Relaxed structures from a DFT study of B on Ge's site next to S on Ge's site in Ge (Fd-3m)

They can include metastable forms and reference structures, such as a clean host or a free molecule. Learned potentials proposed many of the starting structures, and made any amorphous part.

A periodic cell (BGe214S, net moment 1 μB), relaxed in HSE06:
216
Lattice="-16.9712 0.0001 0 -0.0001 16.9732 0 0 0 -16.9735" pbc="T T T"
Ge -16.488 0.53 -16.46
Ge -1.977 14.974 -16.389
Ge -10.62 0.7 -16.268
Ge -13.491 3.49 -16.284
Ge -7.771 3.523 -16.272
Ge -2.07 3.5 -16.271
Ge -10.621 6.346 -16.273
Ge -16.265 6.357 -16.269
Ge -4.941 6.356 -16.269
Ge -13.44 9.194 -16.267
Ge -7.776 9.191 -16.267
Ge -2.12 9.194 -16.266
Ge -16.267 12.034 -16.26
Ge -10.62 12.02 -16.263
Ge -4.93 12.032 -16.255
Ge -7.795 14.837 -16.251
Ge -13.46 14.851 -16.265
Ge -4.96 0.641 -16.221
Ge -0.683 2.042 -14.889
Ge -12.043 2.115 -14.863
Ge -14.855 4.937 -14.857
Ge -9.192 4.942 -14.86
Ge -3.533 4.92 -14.875
Ge -12.023 7.775 -14.858
Ge -6.364 7.77 -14.853
Ge -0.706 7.775 -14.857
Ge -14.852 10.611 -14.856
Ge -9.197 10.604 -14.852
Ge -12.035 13.439 -14.853
Ge -0.72 13.474 -14.889
Ge -3.479 16.218 -14.871
Ge -14.941 16.272 -14.934
Ge -6.363 2.116 -14.848
Ge -3.534 10.602 -14.845
Ge -6.363 13.43 -14.844
Ge -9.206 16.262 -14.848
Ge -13.491 0.695 -13.489
Ge -16.266 3.498 -13.466
Ge -10.615 3.525 -13.45
Ge -2.117 6.346 -13.453
Ge -2.122 12.049 -13.463
Ge -7.779 0.696 -13.438
Ge -2.129 0.701 -13.439
Ge -4.946 3.527 -13.437
Ge -13.439 6.359 -13.446
Ge -7.782 6.358 -13.44
Ge -16.267 9.196 -13.443
Ge -10.611 9.189 -13.437
Ge -4.95 9.186 -13.436
Ge -13.441 12.021 -13.435
Ge -7.782 12.018 -13.433
Ge -16.267 14.846 -13.449
Ge -10.62 14.848 -13.435
Ge -4.93 14.84 -13.447
Ge -14.851 2.113 -12.029
Ge -9.194 2.117 -12.032
Ge -3.534 2.114 -12.02
Ge -12.019 4.948 -12.032
Ge -6.363 4.947 -12.027
Ge -0.704 4.926 -12.043
Ge -14.85 7.779 -12.031
Ge -9.193 7.777 -12.023
Ge -3.531 7.769 -12.029
Ge -12.024 10.608 -12.022
Ge -6.364 10.604 -12.019
Ge -0.708 10.631 -12.046
Ge -14.853 13.442 -12.025
Ge -9.197 13.438 -12.019
Ge -3.534 13.43 -12.017
Ge -12.053 16.269 -12.048
Ge -6.353 16.258 -12.031
Ge -0.707 16.261 -12.029
Ge -16.266 0.702 -10.612
Ge -10.611 0.701 -10.622
Ge -4.951 0.703 -10.607
Ge -13.431 3.531 -10.619
Ge -7.78 3.531 -10.613
Ge -2.12 3.532 -10.61
Ge -16.266 6.359 -10.624
Ge -10.608 6.363 -10.61
Ge -4.949 6.361 -10.61
Ge -13.439 9.194 -10.608
Ge -7.78 9.191 -10.606
Ge -2.119 9.214 -10.628
Ge -16.267 12.028 -10.61
Ge -10.611 12.023 -10.604
Ge -4.95 12.021 -10.6
Ge -13.44 14.853 -10.608
Ge -7.776 14.852 -10.605
Ge -2.12 14.851 -10.609
Ge -12.013 2.12 -9.203
Ge -6.365 2.119 -9.193
Ge -0.703 2.121 -9.196
Ge -9.19 4.95 -9.197
Ge -14.844 4.952 -9.206
Ge -3.531 4.951 -9.195
Ge -12.021 7.781 -9.195
Ge -6.361 7.779 -9.194
Ge -0.701 7.802 -9.217
Ge -14.85 10.616 -9.194
Ge -9.193 10.609 -9.191
Ge -3.531 10.615 -9.184
Ge -12.023 13.443 -9.19
Ge -6.364 13.439 -9.185
Ge -0.706 13.443 -9.189
Ge -14.851 16.267 -9.191
Ge -9.19 16.267 -9.179
Ge -3.532 16.266 -9.193
Ge -13.428 0.711 -7.787
Ge -7.755 0.706 -7.752
Ge -2.117 0.707 -7.78
Ge -16.257 3.541 -7.789
Ge -10.601 3.534 -7.782
Ge -4.951 3.535 -7.78
Ge -13.435 6.367 -7.781
Ge -7.777 6.366 -7.78
Ge -2.118 6.393 -7.807
Ge -16.266 9.21 -7.774
Ge -10.608 9.196 -7.777
Ge -4.949 9.195 -7.776
Ge -13.439 12.032 -7.773
Ge -7.782 12.025 -7.773
Ge -2.117 12.038 -7.761
Ge -16.265 14.855 -7.771
Ge -10.621 14.859 -7.76
Ge -4.941 14.855 -7.77
Ge -14.837 2.131 -6.377
Ge -9.194 2.116 -6.358
Ge -3.514 2.138 -6.367
Ge -6.363 4.95 -6.364
Ge -12.015 4.953 -6.367
Ge -0.689 4.99 -6.404
Ge -14.844 7.792 -6.366
Ge -9.19 7.782 -6.364
Ge -3.531 7.781 -6.365
Ge -12.019 10.617 -6.363
Ge -6.363 10.612 -6.361
Ge -14.855 13.443 -6.351
Ge -9.193 13.445 -6.357
Ge -0.695 16.286 -6.357
Ge -0.704 10.628 -6.341
Ge -3.533 13.461 -6.335
Ge -12.052 16.266 -6.338
Ge -6.315 16.266 -6.318
Ge -16.248 0.73 -4.955
Ge -13.43 3.54 -4.954
Ge -2.1 3.583 -4.998
Ge -16.257 6.375 -4.955
Ge -10.616 0.706 -4.943
Ge -4.879 0.737 -4.886
Ge -7.778 3.535 -4.949
Ge -10.601 6.367 -4.948
Ge -4.951 6.365 -4.949
Ge -13.431 9.204 -4.946
Ge -7.78 9.198 -4.945
Ge -2.12 9.196 -4.947
Ge -10.615 12.036 -4.94
Ge -4.946 12.022 -4.941
Ge -16.266 12.051 -4.913
Ge -13.491 14.869 -4.904
Ge -7.771 14.857 -4.937
Ge -2.07 14.857 -4.914
Ge -0.676 2.195 -3.609
Ge -3.514 4.953 -3.552
Ge -12.034 2.116 -3.53
Ge -6.37 2.113 -3.527
Ge -9.194 4.944 -3.53
Ge -14.837 4.963 -3.545
Ge -12.013 7.789 -3.535
Ge -6.365 7.778 -3.533
Ge -0.703 7.782 -3.536
Ge -14.851 10.615 -3.528
Ge -9.194 10.617 -3.531
Ge -3.534 10.605 -3.529
Ge -12.043 13.448 -3.529
Ge -6.363 13.433 -3.53
Ge -0.683 13.474 -3.457
Ge -14.939 16.265 -3.466
Ge -9.201 16.263 -3.53
Ge -3.511 16.205 -3.436
Ge -4.879 3.471 -2.151
Ge -13.463 0.707 -2.122
Ge -7.785 0.699 -2.113
Ge -16.248 3.54 -2.144
Ge -10.616 3.529 -2.12
Ge -7.755 6.338 -2.12
Ge -13.428 6.373 -2.125
Ge -2.117 6.365 -2.121
Ge -16.266 9.197 -2.116
Ge -10.611 9.208 -2.115
Ge -4.951 9.192 -2.118
Ge -7.779 12.024 -2.11
Ge -2.129 12.024 -2.115
Ge -13.491 12.074 -2.109
Ge -4.96 14.806 -2.056
Ge -10.621 14.853 -2.114
Ge -16.488 15.046 -1.944
S -2.07 0.381 -1.795
Ge -14.939 2.052 -0.706
Ge -9.201 2.115 -0.704
Ge -12.052 4.924 -0.707
Ge -6.315 4.903 -0.707
Ge -0.695 4.942 -0.727
Ge -14.851 7.777 -0.709
Ge -9.19 7.765 -0.708
Ge -3.532 7.778 -0.707
Ge -12.053 10.633 -0.71
Ge -6.352 10.616 -0.7
Ge -0.707 10.615 -0.702
Ge -9.206 13.434 -0.704
Ge -14.941 13.519 -0.713
Ge -3.478 13.456 -0.659
B -0.824 16.234 -0.675
Ge -12.044 16.266 -0.707
Ge -6.385 16.251 -0.692
Ge -3.511 2.021 -0.646

A periodic cell (BGe214S, charge +1), relaxed in HSE06:
216
Lattice="-16.9712 0.0001 0 -0.0001 16.9732 0 0 0 -16.9735" pbc="T T T"
Ge -4.902 12.043 -16.354
Ge -2.14 14.805 -16.354
Ge -16.266 0.708 -16.27
Ge -10.61 0.694 -16.271
Ge -4.945 0.7 -16.273
Ge -13.427 3.523 -16.267
Ge -7.764 3.54 -16.271
Ge -2.122 3.531 -16.268
Ge -16.25 6.327 -16.253
Ge -10.592 6.358 -16.267
Ge -4.925 6.395 -16.269
Ge -13.397 9.181 -16.253
Ge -7.778 9.197 -16.27
Ge -10.601 12.025 -16.268
Ge -13.465 14.828 -16.269
Ge -7.77 14.848 -16.273
Ge -2.075 9.168 -16.24
Ge -16.237 11.977 -16.24
Ge -12.014 2.111 -14.851
Ge -6.357 2.118 -14.857
Ge -0.708 2.117 -14.854
Ge -9.181 4.945 -14.851
Ge -3.53 4.955 -14.859
Ge -6.361 7.786 -14.858
Ge -9.187 10.61 -14.854
Ge -3.515 10.65 -14.887
Ge -12.025 13.433 -14.859
Ge -6.324 13.433 -14.891
Ge -0.748 13.418 -14.887
Ge -3.53 16.227 -14.891
Ge -14.855 16.264 -14.858
Ge -9.188 16.26 -14.857
Ge -14.833 4.926 -14.836
Ge -11.996 7.764 -14.836
Ge -0.654 7.756 -14.828
Ge -14.825 10.556 -14.828
Ge -2.123 0.684 -13.463
Ge -4.925 9.196 -13.468
Ge -7.754 12.026 -13.463
Ge -16.265 14.828 -13.468
Ge -13.434 0.699 -13.437
Ge -7.778 0.708 -13.443
Ge -16.264 3.523 -13.43
Ge -10.602 3.532 -13.438
Ge -4.946 3.538 -13.444
Ge -13.427 6.357 -13.429
Ge -7.769 6.365 -13.437
Ge -2.124 6.363 -13.435
Ge -16.25 9.181 -13.4
Ge -10.592 9.195 -13.43
Ge -13.432 12.026 -13.435
Ge -2.121 12.023 -13.426
Ge -10.608 14.849 -13.444
Ge -4.947 14.85 -13.449
Ge -14.848 2.111 -12.017
Ge -9.19 2.12 -12.024
Ge -3.53 2.115 -12.038
Ge -12.014 4.944 -12.016
Ge -0.7 4.947 -12.02
Ge -6.357 4.95 -12.023
Ge -14.833 7.764 -11.999
Ge -9.181 7.779 -12.017
Ge -3.53 7.787 -12.027
Ge -12.017 10.602 -12.02
Ge -6.347 10.612 -12.041
Ge -0.706 10.608 -12.014
Ge -14.856 13.433 -12.027
Ge -9.184 13.432 -12.038
Ge -3.54 13.443 -12.022
Ge -0.71 16.25 -12.041
Ge -12.02 16.26 -12.023
Ge -6.363 16.265 -12.032
Ge -16.268 0.694 -10.612
Ge -10.608 0.707 -10.611
Ge -4.951 0.712 -10.618
Ge -13.435 3.532 -10.605
Ge -7.777 3.538 -10.611
Ge -2.123 3.534 -10.607
Ge -16.264 6.358 -10.595
Ge -10.602 6.366 -10.605
Ge -4.946 6.371 -10.611
Ge -13.427 9.195 -10.595
Ge -7.764 9.199 -10.612
Ge -2.122 9.195 -10.603
Ge -16.265 12.025 -10.603
Ge -10.604 12.025 -10.607
Ge -4.949 12.024 -10.61
Ge -13.441 14.849 -10.611
Ge -7.782 14.853 -10.618
Ge -2.121 14.852 -10.61
Ge -12.021 2.12 -9.192
Ge -6.363 2.126 -9.198
Ge -0.708 2.116 -9.189
Ge -14.848 4.945 -9.183
Ge -9.19 4.951 -9.192
Ge -3.53 4.966 -9.187
Ge -12.014 7.779 -9.183
Ge -6.357 7.785 -9.19
Ge -0.708 7.781 -9.189
Ge -14.85 10.61 -9.189
Ge -9.186 10.61 -9.189
Ge -3.536 10.613 -9.193
Ge -12.035 13.432 -9.187
Ge -6.37 13.44 -9.203
Ge -0.711 13.439 -9.193
Ge -14.854 16.26 -9.19
Ge -9.196 16.266 -9.198
Ge -3.537 16.273 -9.203
Ge -13.44 0.708 -7.78
Ge -7.783 0.713 -7.785
Ge -2.126 0.7 -7.772
Ge -16.268 3.54 -7.766
Ge -10.608 3.538 -7.779
Ge -4.951 3.546 -7.784
Ge -13.435 6.365 -7.771
Ge -7.778 6.371 -7.78
Ge -2.124 6.391 -7.756
Ge -16.266 9.197 -7.78
Ge -10.61 9.199 -7.766
Ge -4.945 9.201 -7.772
Ge -13.46 12.026 -7.756
Ge -7.77 12.029 -7.772
Ge -2.128 12.03 -7.778
Ge -16.27 14.848 -7.772
Ge -10.616 14.853 -7.784
Ge -4.961 14.863 -7.796
Ge -14.854 2.118 -6.359
Ge -9.196 2.126 -6.365
Ge -3.537 2.13 -6.372
Ge -12.02 4.95 -6.359
Ge -6.362 4.96 -6.364
Ge -14.855 7.786 -6.363
Ge -9.188 7.785 -6.359
Ge -6.351 10.614 -6.353
Ge -0.71 10.612 -6.369
Ge -9.2 13.44 -6.372
Ge -3.551 13.453 -6.38
Ge -12.029 16.266 -6.364
Ge -6.371 16.274 -6.373
Ge -0.711 16.254 -6.353
Ge -0.71 4.969 -6.349
Ge -3.53 7.819 -6.326
Ge -12.039 10.612 -6.349
Ge -14.888 13.433 -6.326
Ge -10.616 0.712 -4.952
Ge -4.961 0.724 -4.962
Ge -7.782 3.546 -4.952
Ge -2.121 3.538 -4.951
Ge -10.608 12.024 -4.951
Ge -7.794 14.863 -4.962
Ge -16.27 0.7 -4.947
Ge -13.441 3.538 -4.948
Ge -16.265 6.395 -4.927
Ge -10.608 6.371 -4.948
Ge -4.947 6.377 -4.949
Ge -13.465 9.196 -4.927
Ge -7.77 9.201 -4.947
Ge -2.14 9.281 -4.904
Ge -16.35 12.043 -4.904
Ge -4.94 12.049 -4.942
Ge -13.446 14.85 -4.949
Ge -2.146 14.843 -4.942
Ge -6.378 13.453 -3.552
Ge -3.551 16.281 -3.552
Ge -12.035 2.115 -3.531
Ge -6.37 2.13 -3.539
Ge -0.711 2.12 -3.538
Ge -3.54 4.949 -3.542
Ge -14.856 4.955 -3.532
Ge -9.184 4.966 -3.531
Ge -12.025 7.787 -3.532
Ge -6.324 7.819 -3.532
Ge -0.748 7.815 -3.517
Ge -9.19 10.613 -3.538
Ge -14.884 10.65 -3.516
Ge -12.019 13.443 -3.542
Ge -14.888 16.228 -3.532
Ge -9.2 16.273 -3.539
Ge -3.428 10.795 -3.429
Ge -0.893 13.33 -3.429
B -2.416 12.318 -2.417
Ge -13.46 0.684 -2.125
Ge -7.77 0.7 -2.128
Ge -2.127 0.706 -2.129
Ge -16.264 3.531 -2.124
Ge -10.604 3.534 -2.124
Ge -4.949 3.538 -2.123
Ge -13.432 6.363 -2.125
Ge -7.754 6.391 -2.125
Ge -2.121 6.353 -2.122
Ge -16.237 9.168 -2.076
Ge -10.601 9.196 -2.124
Ge -4.902 9.281 -2.142
Ge -13.423 12.024 -2.122
Ge -7.776 12.03 -2.129
Ge -16.351 14.805 -2.142
Ge -4.94 14.843 -2.148
Ge -10.608 14.852 -2.123
Ge -3.428 13.33 -0.894
Ge -14.85 2.117 -0.709
Ge -9.186 2.116 -0.709
Ge -3.536 2.12 -0.712
Ge -12.017 4.948 -0.701
Ge -0.706 4.942 -0.707
Ge -6.347 4.969 -0.711
Ge -14.825 7.756 -0.655
Ge -9.187 7.781 -0.709
Ge -3.515 7.815 -0.749
Ge -12.011 10.608 -0.707
Ge -6.367 10.612 -0.711
S -0.652 10.554 -0.653
Ge -14.884 13.418 -0.749
Ge -9.19 13.439 -0.712
Ge -12.039 16.25 -0.711
Ge -6.351 16.254 -0.713
Ge -0.71 16.27 -0.711

A periodic cell (BGe214S, charge +1), relaxed in HSE06:
216
Lattice="-16.9712 0.0001 0 -0.0001 16.9732 0 0 0 -16.9735" pbc="T T T"
Ge -16.456 0.55 -16.455
Ge -1.968 15.04 -16.454
Ge -10.616 0.7 -16.265
Ge -13.465 3.502 -16.262
Ge -7.783 3.528 -16.265
Ge -16.258 6.368 -16.256
Ge -10.619 6.355 -16.267
Ge -4.946 6.365 -16.265
Ge -13.44 9.198 -16.264
Ge -7.772 9.202 -16.267
Ge -2.119 9.199 -16.265
Ge -16.267 12.038 -16.265
Ge -10.615 12.023 -16.264
Ge -4.92 12.049 -16.263
Ge -7.786 14.841 -16.256
Ge -13.455 14.85 -16.265
Ge -4.942 0.652 -16.247
Ge -2.07 3.525 -16.247
Ge -0.679 2.048 -14.889
Ge -6.354 2.127 -14.859
Ge -3.545 4.936 -14.859
Ge -12.025 7.779 -14.852
Ge -0.709 7.781 -14.851
Ge -14.856 10.614 -14.854
Ge -9.196 10.608 -14.852
Ge -3.532 10.613 -14.85
Ge -12.031 13.439 -14.854
Ge -0.716 13.513 -14.928
Ge -3.466 16.234 -14.889
Ge -14.93 16.271 -14.928
Ge -9.199 16.263 -14.851
Ge -12.03 2.113 -14.85
Ge -14.851 4.941 -14.849
Ge -9.197 4.948 -14.85
Ge -6.366 7.78 -14.85
Ge -6.358 13.434 -14.849
Ge -13.487 0.697 -13.484
Ge -16.264 3.502 -13.463
Ge -2.116 12.07 -13.484
Ge -4.92 14.848 -13.463
Ge -16.267 14.85 -13.453
Ge -7.771 0.698 -13.445
Ge -2.124 0.706 -13.442
Ge -10.613 3.529 -13.437
Ge -4.949 3.531 -13.431
Ge -13.439 6.362 -13.437
Ge -7.782 6.364 -13.437
Ge -2.117 6.354 -13.445
Ge -16.266 9.198 -13.438
Ge -10.609 9.192 -13.437
Ge -4.947 9.196 -13.438
Ge -13.439 12.022 -13.436
Ge -7.779 12.022 -13.437
Ge -10.615 14.85 -13.438
Ge -14.852 2.114 -12.028
Ge -9.192 2.117 -12.027
Ge -3.533 2.116 -12.022
Ge -12.023 4.948 -12.021
Ge -6.367 4.95 -12.021
Ge -0.705 4.927 -12.041
Ge -14.854 7.779 -12.023
Ge -9.196 7.779 -12.021
Ge -3.535 7.775 -12.027
Ge -12.024 10.607 -12.022
Ge -6.365 10.607 -12.021
Ge -0.711 10.634 -12.049
Ge -14.856 13.439 -12.029
Ge -9.196 13.437 -12.023
Ge -3.532 13.435 -12.028
Ge -12.051 16.266 -12.049
Ge -6.345 16.26 -12.041
Ge -0.707 16.262 -12.032
Ge -16.266 0.701 -10.614
Ge -10.62 0.7 -10.618
Ge -4.95 0.704 -10.611
Ge -13.439 3.529 -10.61
Ge -7.782 3.532 -10.608
Ge -2.122 3.532 -10.611
Ge -16.269 6.355 -10.616
Ge -10.61 6.363 -10.608
Ge -4.95 6.365 -10.608
Ge -13.439 9.192 -10.607
Ge -7.781 9.193 -10.608
Ge -2.118 9.203 -10.618
Ge -16.266 12.023 -10.613
Ge -10.609 12.022 -10.607
Ge -4.947 12.023 -10.61
Ge -13.44 14.85 -10.613
Ge -7.772 14.853 -10.616
Ge -2.119 14.85 -10.614
Ge -12.029 2.116 -9.189
Ge -6.366 2.116 -9.195
Ge -0.706 2.117 -9.2
Ge -14.852 4.948 -9.195
Ge -9.196 4.948 -9.194
Ge -3.534 4.948 -9.195
Ge -12.024 7.778 -9.193
Ge -6.366 7.779 -9.194
Ge -0.707 7.775 -9.19
Ge -14.854 10.608 -9.193
Ge -9.196 10.607 -9.193
Ge -3.535 10.612 -9.189
Ge -12.025 13.437 -9.193
Ge -6.366 13.435 -9.194
Ge -0.709 13.436 -9.196
Ge -14.853 16.263 -9.196
Ge -9.193 16.262 -9.19
Ge -3.535 16.261 -9.2
Ge -13.447 0.699 -7.768
Ge -7.767 0.706 -7.764
Ge -2.12 0.701 -7.788
Ge -16.267 3.528 -7.78
Ge -10.61 3.532 -7.78
Ge -4.957 3.539 -7.785
Ge -2.124 6.349 -7.764
Ge -13.439 6.364 -7.779
Ge -7.783 6.365 -7.78
Ge -16.269 9.202 -7.769
Ge -10.61 9.193 -7.778
Ge -4.95 9.193 -7.78
Ge -13.439 12.022 -7.776
Ge -7.782 12.022 -7.779
Ge -2.117 12.03 -7.768
Ge -16.258 14.841 -7.783
Ge -10.619 14.853 -7.769
Ge -4.946 14.851 -7.78
Ge -14.861 2.127 -6.351
Ge -9.198 2.116 -6.362
Ge -3.535 2.118 -6.382
Ge -12.023 4.95 -6.364
Ge -6.368 4.951 -6.365
Ge -14.852 7.78 -6.363
Ge -9.196 7.779 -6.363
Ge -3.534 7.781 -6.362
Ge -12.024 10.607 -6.362
Ge -6.367 10.607 -6.364
Ge -14.851 13.435 -6.355
Ge -9.197 13.435 -6.362
Ge -3.545 13.445 -6.351
Ge -0.706 16.261 -6.379
Ge -0.696 4.924 -6.339
Ge -0.705 10.626 -6.342
Ge -12.043 16.26 -6.342
Ge -6.342 16.251 -6.339
Ge -7.787 3.539 -4.954
Ge -4.957 6.37 -4.954
Ge -16.249 0.652 -4.939
Ge -10.613 0.704 -4.947
Ge -4.923 0.74 -4.92
Ge -13.433 3.531 -4.946
Ge -2.158 3.506 -4.92
Ge -16.267 6.365 -4.942
Ge -10.61 6.365 -4.946
Ge -13.44 9.196 -4.943
Ge -7.782 9.193 -4.946
Ge -2.122 9.196 -4.947
Ge -16.264 12.049 -4.917
Ge -10.613 12.023 -4.943
Ge -4.949 12.016 -4.946
Ge -13.465 14.848 -4.916
Ge -2.07 14.832 -4.939
Ge -7.783 14.851 -4.942
Ge -12.024 2.116 -3.53
Ge -6.385 2.117 -3.532
Ge -0.662 2.104 -3.519
Ge -14.861 4.936 -3.542
Ge -9.198 4.948 -3.53
Ge -3.536 4.968 -3.532
Ge -12.029 7.775 -3.531
Ge -6.366 7.78 -3.53
Ge -0.706 7.785 -3.532
Ge -14.852 10.613 -3.528
Ge -9.192 10.612 -3.531
Ge -3.534 10.607 -3.53
Ge -12.03 13.435 -3.528
Ge -6.354 13.444 -3.541
Ge -0.679 13.474 -3.462
Ge -14.891 16.234 -3.462
Ge -3.523 16.217 -3.519
Ge -9.202 16.261 -3.532
Ge -4.924 3.506 -2.154
Ge -13.444 0.706 -2.121
Ge -7.791 0.701 -2.116
Ge -16.249 3.525 -2.066
Ge -10.613 3.532 -2.118
Ge -7.767 6.349 -2.12
Ge -13.447 6.354 -2.113
Ge -2.12 6.374 -2.116
Ge -16.267 9.199 -2.115
Ge -10.62 9.203 -2.114
Ge -4.95 9.196 -2.118
Ge -7.771 12.03 -2.113
Ge -2.125 12.027 -2.121
Ge -13.487 12.07 -2.112
Ge -4.942 14.832 -2.066
Ge -10.616 14.85 -2.115
S -1.958 0.539 -1.954
Ge -16.456 15.04 -1.965
Ge -14.891 2.048 -0.675
Ge -9.202 2.117 -0.702
Ge -3.523 2.105 -0.658
Ge -12.043 4.927 -0.701
Ge -6.342 4.924 -0.692
Ge -0.706 4.964 -0.702
Ge -14.853 7.782 -0.705
Ge -9.193 7.775 -0.703
Ge -3.535 7.785 -0.702
Ge -12.051 10.634 -0.707
Ge -6.345 10.626 -0.701
Ge -0.707 10.617 -0.703
Ge -9.199 13.436 -0.705
Ge -14.93 13.514 -0.712
Ge -3.466 13.475 -0.675
Ge -12.034 16.262 -0.703
Ge -6.382 16.261 -0.702
B -0.747 16.302 -0.743
